Calculated properties

* InAl$_{2}$N$_{3}$ (Imm2), biaxial ε$_{∥}$ = +1.2%, (001) plane: r2SCAN meta-GGA calculated band gap 2.2 eV
* Cu$_{2}$CdSiSSe$_{3}$ (Cm), uniaxial [100] strain of +1.6%, laterally clamped: PBE0 calculated band gap 2.3 eV
* In$_{2}$AlGaS$_{4}$ (I$\bar{4}$2m): rMS-RPBEl calculated band gap 0.0 eV
* SrCu2O2 (I41/amd), -2% uniaxial strain along [001]: r2SCAN meta-GGA calculated band gap 2.1 eV; vs expt.: unstrained SrCu2O2 (tetragonal, I41/amd): band gap 3.3 eV (direct)
* wurtzite AlN (P6$_{3}$mc), biaxial ε$_{∥}$ = -3.6%, (10$\bar{1}$0) plane: r2SCAN meta-GGA calculated band gap 5.2 eV; vs expt.: unstrained AlN (2H, P63mc): band gap 6.2 eV (300 K)
* Hg$_{3}$As$_{2}$Br$_{2}$ (P$\bar{1}$): GW (G0W0@HSE06) calculated band gap 1.6 eV
* GeTiO$_{4}$ (P2$_{1}$/c): PBEsol0+SOC calculated band gap 3.9 eV
* Pd$_{3}$PtPb$_{4}$ (Pm), using the Pd$_{3}$PtSn$_{4}$ cell parameters: HSE06 hybrid DFT calculated band gap 0.0 eV
* InGa$_{3}$Te$_{2}$Se$_{2}$ (R3m), +1% (0001) biaxial strain, out-of-plane dimension fixed: SCAN+rVV10 calculated band gap 0.3 eV
* PbCl2-type CaF$_{2}$: AM05 calculated band gap 7.8 eV; vs expt.: CaF2 (Fm-3m): band gap 12.1 eV (bulk)
* LaNiZnGe (R3m): OFR2 calculated band gap 0.0 eV
* AlAsS$_{4}$ (I$\bar{4}$): DD-RSH-CAM calculated band gap 3.5 eV